DFT results

optB88-vdW run on MnFeCoSn in F4̄3m, No. 216 finished: energy of formation = 0.0 eV per atom
PBE run on alpha-Ge₃N₄ finished: energy of formation = 0.0 eV per atom [expt.: Ge3N4 (phase not stated): formation enthalpy = -15.7 kcal/mol (298 K)]
SevenNet-0+D3(BJ) (machine-learned potential) run on MgB₂F₈ in P3̄m1, No. 164 finished: energy of formation = -3.0 eV per atom
PBE run on Al₄P₃N in P4̄3m, No. 215 finished: energy of formation = -0.6 eV per atom
WC run on GaBiO4 in P3121 (remark: doubtful: it includes the strain energy of another functional's geometry) finished: energy of formation = -1.0 eV per atom
MACE-MPA-0 (machine-learned potential) run on ZrSnS₄ in C2/m, No. 12 (remark: doubtful: it includes the strain energy of another functional's geometry) finished: energy of formation = -0.9 eV per atom
WC run on GaAl₂N₃ in P3m1, No. 156 (remark: doubtful: it includes the strain energy of another functional's geometry) finished: energy of formation = -1.3 eV per atom
PBEsol run on Pd5CuSn6 in P-3m1 finished: energy of formation = -0.5 eV per atom